1. bare MgO(100), ordered monolayer of the phosphonic acid C10H6F17O3P (R-PO(OH)2 → RPO3H* + H*, R = 1H,1H,2H,2H-perfluorodecyl, H* on a surface anion), 3.79 molecules per nm², 2 per cell: BEEF-vdW on rev-vdW-DF2 geometries (remark: not checked against measurements; protons moved, so the layer isn't quite the equation's product; the molecules pull a cation off the surface, and may etch it) per-molecule reaction energy ΔEr (from the uncoated surface and gaseous reactant, ΔEr < 0 favorable) -3.06 eV
2. Rh(111) (clean surface), ordered monolayer of the phosphonic acid C10H6F17O3P (R-PO(OH)2 → RPO3* + H2, R = 1H,1H,2H,2H-perfluorodecyl), 2.3 molecules/nm², 1 per cell: optB88-vdW on rev-vdW-DF2 geometries (remark: not checked against measurements) per-molecule reaction energy ΔEr (from the uncoated surface and gaseous reactant, ΔEr < 0 favorable) -1.89 eV
3. clean NiAl(110) surface, ordered monolayer of the phosphonic acid C6H7O3P (R-PO(OH)2 → RPO3H* + ½ H2, R = phenyl), 4.33 molecules/nm², 2 per cell: rev-vdW-DF2 (remark: not checked against measurements) per-molecule reaction energy ΔEr (from the uncoated surface and gaseous reactant, ΔEr < 0 favorable) -2.55 eV, reaction energy per unit area relative to the uncoated surface and gas-phase molecules (negative = favorable) -11.0 eV/nm², work function of the unfunctionalized surface 4.90 eV
4. bare CoSi2(111), ending in a Si-Co-Si trilayer, ordered monolayer of the carboxylic acid C9H18O2 (R-COOH → RCOO* + ½ H2, R = octyl), 5.47 molecules per nm², 2 per cell: rev-vdW-DF2 (remark: not checked against measurements; includes a rearrangement of the surface) per-molecule reaction energy ΔEr (from the uncoated surface and gaseous reactant, ΔEr < 0 favorable) -1.03 eV, reaction energy per unit area relative to the uncoated surface and gas-phase molecules (negative = favorable) -5.6 eV/nm²
5. bare Ta(110), ordered monolayer of the sulfonic acid C18H38O3S (R-SO3H → RSO3* + ½ H2, R = octadecyl), 3.72 molecules per nm², 2 per cell: r2SCAN+rVV10 on rev-vdW-DF2 geometries (remark: not checked against measurements) per-molecule reaction energy ΔEr (from the uncoated surface and gaseous reactant, ΔEr < 0 favorable) -4.21 eV, work function of the unfunctionalized surface 5.00 eV